Calculated properties

Formula  System  Method  Remark  Result
the reaction SiH3I* → SiH3* + I* on Ni-terminated δ-Ni2Si(100) (axes b < a < c)  -  r²SCAN+rVV10//rev-vdW-DF2  not checked against measurements  reaction energy at infinite separation of the adsorbed species -1.03 eV
gas-phase reaction GaH2(hmds) → GaH + SiMe3(NHSiMe3)  hmds: bis(trimethylsilyl)amido  PBE0-D3(BJ)  not checked against measurements  molar enthalpy of reaction, Δ_rH_m, at 298 K 114.3 kJ mol⁻¹; ΔS of reaction at T = 298 K and p = 1 bar 149 J/(mol K)